DFT results

Calculations on the (100) surface of Sc2AlSi2 in P4/mbm (9.8 Å film) with r²SCAN yield an average distance from each atom to its closest neighbor of 2.554 Å, a film thickness measured between the outermost atomic centers of 8.582 Å and a minimum nearest-neighbour distance of 2.344 Å.